Simulation summary

A two-dimensional crystal of ScSbSe2Te (Cm) (1 monolayer) was studied in rVV10, where its formation enthalpy equals -0.77 eV atom⁻¹. Li2YLuS4 (I-4m2) was studied in DFT (PBEsol), where its formation enthalpy equals -1.88 eV atom⁻¹. A sheet of MgV2O2F8 (C2/m) (1 layer) was studied in HSE06+D3(BJ) (remark: doubtful: it includes the strain energy of another functional's geometry), where its formation enthalpy equals -2.91 eV atom⁻¹. intermetallic Mg8Ga (I4/mmm) was studied in MACE-MPA-0 (machine-learned potential), where its formation enthalpy equals -0.02 eV atom⁻¹. Within mBEEF, ordered BaAs1.5P1.5 (Cm) is found to have a formation enthalpy of -0.75 eV atom⁻¹. Within SevenNet-l3i5 (machine-learned potential), the indium manganese hafnium sulfide In2MnHf2S6 (C2/m) is found to have a formation enthalpy of -1.05 eV atom⁻¹. Within DFT (PBEsol), Zn2Sn2SiGeO10 (C2) is found to have a formation enthalpy of -1.87 eV atom⁻¹. ordered MgHfPt2Sb1.5As0.5 (C2) was studied in mBEEF (remark: doubtful: it includes the strain energy of another functional's geometry), where its formation enthalpy equals -1.01 eV atom⁻¹. TaWMo2 (Imm2) was studied in r2SCAN meta-GGA, where its formation enthalpy equals -0.13 eV atom⁻¹. Ga7N3Sb4 (R3) was studied in HSE06 hybrid DFT, where its formation enthalpy equals -0.04 eV atom⁻¹. intermetallic MgZrPdAg (F-43m) was studied in TM (remark: doubtful: it includes the strain energy of another functional's geometry), where its formation enthalpy equals -0.34 eV atom⁻¹. Within PET-OMat-S (machine-learned potential), L12 CrPt3 (Pm-3m) is found to have a formation enthalpy of -0.26 eV atom⁻¹. CrB-type YGe (Cmcm) was studied in mBEEF (remark: doubtful: it includes the strain energy of another functional's geometry), where its formation enthalpy equals -0.94 eV atom⁻¹. ordered Sr0.25Ca0.75ZrN2 (C2/m) was studied in HSE06 hybrid DFT, where its formation enthalpy equals -1.34 eV atom⁻¹. intermetallic Rh4Co (I4/m) was studied in r2SCAN+rVV10 (remark: doubtful: it includes the strain energy of another functional's geometry), where its formation enthalpy equals 0.03 eV atom⁻¹. Within r2SCAN meta-GGA, Y2Pd12BiSb (I4/mmm) is found to have a formation enthalpy of -0.58 eV atom⁻¹.